Computed values

PET-MAD-S 1.6+D3(BJ) (machine-learned potential) predicts that HfZr3Si4S4 [#107] has a S-wave velocity of the polycrystalline material of 3.909 km/s and an elastic Debye temperature θD of 504.2 K.

MACE-MPA-0 (machine-learned potential) gives KLi3Nb4O12 [#146] a S-wave velocity of the polycrystalline material of 2.794 km/s and an elastic Debye temperature θD of 406.0 K.

GGA-PBEsol gives Al2InGa3N6 [#157] a S-wave velocity of the polycrystalline material of 4.260 km/s and an elastic Debye temperature θD of 622.9 K.

PET-OMAD-S (machine-learned potential) gives SrAgAu4 [Cmmm] a S-wave velocity of the polycrystalline material of 1.571 km/s and an elastic Debye temperature θD of 191.8 K.